Calculated properties

We ran rVV10 on a neutral Vac_Se center (next to 3 V) in MnSe₃V (No. 6) (30-atom simulation cell, with respect to the elemental phases) and found that its formation energy is 2.51 eV.
We ran r2SCAN on a neutral Znᵢ center in Cd₅S₂Se₄Zn (No. 8) (36-atom simulation cell, with respect to the elemental phases) and found that its formation energy is 2.15 eV.
When a neutral V_Pb center (site 3 of 4) in Pb₈S₄SeTe₃ (No. 2) (32-atom simulation cell, with respect to the elemental phases) is calculated with PBEsol, the formation energy is 2.15 eV.
We ran PBEsol on a neutral H interstitial in CaInVF6 (P312) (27-atom cell, from the pure elements) and found that its formation energy is 1.37 eV.
When a neutral V_Mg center in Co₃CrMg₂S₈ (No. 166) (28-atom simulation cell, with respect to the elemental phases) is calculated with PBEsol (remark: not the ground state), the formation energy is 3.00 eV.
When a neutral Rh-on-La antisite in La3Rh2AgIn3 (P31m) (27-atom cell, from the pure elements) is calculated with PET-MAD-S 1.6 (machine-learned potential), the formation energy is 2.52 eV.
We ran r2SCAN on a neutral Ge interstitial in SrMgIrGe2 (I-4m2) (25-atom cell, from the pure elements) (remark: doubtful: the cell, or its vacuum, may be too small for this result) and found that its formation energy is 1.58 eV.
We ran HSE06 on a neutral V_Ba center in AuBa₂N₂ (No. 2) (30-atom simulation cell, with respect to the elemental phases) (remark: doubtful: it includes the strain energy of another functional's geometry) and found that its formation energy is 2.59 eV.
When a neutral Si_Sn center (site 4 of 4) in Ge₅Si₃Sn₄ (No. 156) (36-atom simulation cell, with respect to the elemental phases) is calculated with PBEsol, the formation energy is -0.05 eV.
When a neutral Ir vacancy in ScTiIrCo (F-43m) (32-atom cell, from the pure elements) is calculated with SevenNet-0 (machine-learned potential), the formation energy is 2.47 eV.
When a neutral V_Na center in CsKNa₂Te₂ (No. 99) (24-atom simulation cell, with respect to the elemental phases) is calculated with LDA (remark: doubtful: it includes the strain energy of another functional's geometry), the formation energy is 2.59 eV.
We ran PET-OMAD-S (machine-learned potential) on a neutral Sn vacancy (next to 4 S) in ZrSnSe2S2 (P-4) (24-atom cell, from the pure elements) and found that its formation energy is 2.80 eV.
When a neutral In vacancy (site 2 of 3) in In3Ga5P6As2 (R3m) (48-atom cell, from the pure elements) is calculated with r2SCAN, the formation energy is 3.97 eV.
We ran r2SCAN on a neutral V_Ta center in LaN₂OTa (No. 57) (40-atom simulation cell, with respect to the elemental phases) and found that its formation energy is 13.79 eV.
When a neutral Y-on-Pd antisite (next to 3 Tl and 6 Y) in YPdTl (P31m) (27-atom cell, from the pure elements) is calculated with PBEsol, the formation energy is 2.89 eV.
When a neutral Heᵢ center in AcN₄PZn₂ (No. 121) (32-atom simulation cell, with respect to the elemental phases) is calculated with HSE06 (remark: doubtful: it includes the strain energy of another functional's geometry), the formation energy is 2.06 eV.
We ran r2SCAN+SOC on a neutral N vacancy (site 3 of 3) in In4N3P (P3m1) (32-atom cell, from the pure elements) and found that its formation energy is 1.80 eV.
When a neutral Se vacancy (site 4 of 4) in MgZn4Se4Te (Cm) (30-atom cell, from the pure elements) is calculated with PBEsol, the formation energy is 3.55 eV.
We ran LDA on a neutral K vacancy in rock-salt KCl (Fm-3m) (32-atom cell, K-rich) and found that its formation energy is 5.67 eV.
When a neutral Zn vacancy in Mg2CdZn2O5 (C2) (30-atom cell, from the pure elements) is calculated with PBEsol, the formation energy is 6.18 eV.
When a neutral Cu-on-W antisite (site 2 of 3) in W4IrCuAl10 (P4/mmm) (32-atom cell, from the pure elements) is calculated with PBEsol, the formation energy is -0.35 eV.
We ran SevenNet-l3i5 (machine-learned potential) on a neutral V_O center (site 1 of 2) in CaO₈Ti₄ (No. 166) (26-atom simulation cell, with respect to the elemental phases) and found that its formation energy is 5.26 eV.
When a neutral V_Se center (site 2 of 3) in a sheet of In₄S₂Se₃Te (20-atom simulation cell, with respect to the elemental phases) is calculated with r2SCAN+SOC (remark: doubtful: it includes the strain energy of another functional's geometry), the formation energy is 1.63 eV.
We ran r2SCAN on a neutral Ir vacancy in HfTiIr2Co2Zn2 (P-4m2) (32-atom cell, from the pure elements) and found that its formation energy is 2.34 eV.
We ran r2SCAN on a neutral Zr_Co center (site 1 of 4) in Co₈NiZr₃ (No. 8) (36-atom simulation cell, with respect to the elemental phases) and found that its formation energy is 0.88 eV.
We ran r2SCAN+SOC on a neutral Cᵢ center in PdTe₂ (No. 62) (Te-rich case, periodic cell with 24 atoms) (remark: doubtful: it includes the strain energy of another functional's geometry) and found that its formation energy is 3.77 eV.
When a neutral In-on-P antisite (next to 1 Ga and 3 In) in In2Ga2P3Sb (P1) (32-atom cell, from the pure elements) is calculated with HSE06, the formation energy is 2.78 eV.
When a neutral V_Sr center in PRuSr (No. 129) (24-atom simulation cell, with respect to the elemental phases) is calculated with PBEsol, the formation energy is 2.38 eV.
We ran r2SCAN+D3(BJ) on a neutral V_N center (site 7 of 7) in Al₄Ga₄N₇P (No. 8) (32-atom simulation cell, with respect to the elemental phases) and found that its formation energy is 5.65 eV.
When a neutral Ti_Ni center in MoNi₂Ti₃ (No. 123) (24-atom simulation cell, with respect to the elemental phases) is calculated with LDA (remark: doubtful: it includes the strain energy of another functional's geometry), the formation energy is 0.77 eV.
When a neutral V_Pd center (site 3 of 3) in Fe₄Pd₃Pt (No. 51) (32-atom simulation cell, with respect to the elemental phases) is calculated with PBEsol, the formation energy is 2.13 eV.
We ran r2SCAN+rVV10 on a neutral Siᵢ center in GeRh₂SiSr₂ (No. 99) (24-atom simulation cell, with respect to the elemental phases) and found that its formation energy is -0.12 eV.